compound & space group & theory & remark & energy of mixing from NaO3Br and NaO3I in the P213 structure [meV/atom] \\
\hline
Na$_4$O$_{12}$IBr$_3$ & R3 & DFT (PBE) & doubtful: it includes the strain energy of another functional's geometry & 3.039 \\